Calculated properties

triclinic CdGaAlSe3Te (space group P1) | PET-MAD-S 1.6 (machine-learned potential) (remark: without LO-TO splitting) | highest zone-center phonon 354 cm⁻¹
tetragonal Cu2NiAl3 (space group P4/mmm) | GGA-PBEsol (remark: without LO-TO splitting) | highest zone-center phonon 370 cm⁻¹
trigonal CaSn2S3 (space group P-3m1) | HISS (remark: without LO-TO splitting) | highest zone-center phonon 270 cm⁻¹
tetragonal TiZr3O8 (space group P-4m2) | GGA-PBEsol (remark: without LO-TO splitting) | highest zone-center phonon 673 cm⁻¹
tetragonal TiCo2Sn (space group P4/mmm), -1% (001) biaxial strain | r²SCAN (remark: without LO-TO splitting) | highest zone-center phonon 310 cm⁻¹
rhombohedral MgSc2SiO6 (space group R-3) | GGA-PBEsol (remark: without LO-TO splitting) | highest zone-center phonon 742 cm⁻¹
AlFeO3 (space group R3c) | CHGNet 0.3.0 (machine-learned potential) (remark: not the ground state; without LO-TO splitting) | highest zone-center phonon 685 cm⁻¹
rhombohedral Hg4STe3 (space group R3m) | PET-MAD-S 1.6 (machine-learned potential) (remark: without LO-TO splitting) | highest zone-center phonon 237 cm⁻¹
monoclinic Na2SiN2 (space group C2/m) | GGA-PBEsol (remark: without LO-TO splitting) | highest zone-center phonon 1238 cm⁻¹
orthorhombic Hf2Co2Zn (space group Immm) | SevenNet-l3i5 (machine-learned potential) (remark: without LO-TO splitting) | highest zone-center phonon 262 cm⁻¹
rhombohedral VMo2C2 (space group R-3m) | GGA-PBEsol (remark: without LO-TO splitting) | highest zone-center phonon 707 cm⁻¹
KAgCl3 (space group C2/c) | GGA-PBEsol (remark: without LO-TO splitting) | highest zone-center phonon 326 cm⁻¹
hexagonal Ti2N2Se (space group P63/mmc) | SevenNet-l3i5 (machine-learned potential) (remark: without LO-TO splitting) | highest zone-center phonon 565 cm⁻¹
rhombohedral CdLa2MnO6 (space group R-3) | GGA-PBEsol (remark: without LO-TO splitting) | highest zone-center phonon 661 cm⁻¹
orthorhombic NiAu2CuSn2 (space group Immm) | PET-OMat-S (machine-learned potential) (remark: without LO-TO splitting) | highest zone-center phonon 178 cm⁻¹
C20H14F4O4 (space group P-1), at 0.5 GPa | r²SCAN+D3(BJ) (remark: without LO-TO splitting) | highest zone-center phonon 3252 cm⁻¹
trigonal Ca2ZnO3 (space group P-3m1) | MACE-MPA-0 (machine-learned potential) (remark: without LO-TO splitting) | highest zone-center phonon 504 cm⁻¹
orthorhombic Ti3VC3 (space group Cmcm) | GGA-PBEsol (remark: without LO-TO splitting) | highest zone-center phonon 706 cm⁻¹
monoclinic Lu2ScAlO6 (space group C2/m), uniaxial strain ∥ [010]: +1.5% | r²SCAN (remark: without LO-TO splitting) | highest zone-center phonon 724 cm⁻¹
KHBr2 (space group I4/mcm) | GGA-PBEsol (remark: without LO-TO splitting) | highest zone-center phonon 998 cm⁻¹
monoclinic B6As5Sb (space group Cm) | PET-OMAD-S (machine-learned potential) (remark: without LO-TO splitting) | highest zone-center phonon 711 cm⁻¹
C14H14N4O6 (space group P-1) | rVV10 (remark: without LO-TO splitting) | highest zone-center phonon 3320 cm⁻¹
orthorhombic CaGe2Te3 (space group Immm) | GGA-PBEsol (remark: without LO-TO splitting) | highest zone-center phonon 227 cm⁻¹
monoclinic Sr3MoSe6 (space group P21/c) | PET-MAD-S 1.6 (machine-learned potential) (remark: without LO-TO splitting) | highest zone-center phonon 226 cm⁻¹
orthorhombic Mn3CuPtNi7 (space group Pmmm) | GGA-PBEsol (remark: without LO-TO splitting) | highest zone-center phonon 291 cm⁻¹
tetragonal InSbS2 (space group P4/mmm) | GAM (remark: without LO-TO splitting) | highest zone-center phonon 195 cm⁻¹
tetragonal La2Ni4CuSi3 (space group P-4m2) | SevenNet-0 (machine-learned potential) (remark: without LO-TO splitting) | highest zone-center phonon 296 cm⁻¹
orthorhombic Al6PSb5 (space group Pmmm) | GGA-PBEsol (remark: without LO-TO splitting) | highest zone-center phonon 248 cm⁻¹
hexagonal BaTiAs2 (space group P63/mmc) | SevenNet-l3i5 (machine-learned potential) (remark: without LO-TO splitting) | highest zone-center phonon 207 cm⁻¹
tetragonal MgTiPt6 (space group P4/mmm) | PET-OMat-S (machine-learned potential) (remark: without LO-TO splitting) | highest zone-center phonon 278 cm⁻¹
Sr3Sc2O7 (space group I4/mmm) | MACE-MPA-0 (machine-learned potential) (remark: without LO-TO splitting) | highest zone-center phonon 539 cm⁻¹
VMnIrNi (space group Pmmm) | PET-OMat-S (machine-learned potential) (remark: without LO-TO splitting) | highest zone-center phonon 254 cm⁻¹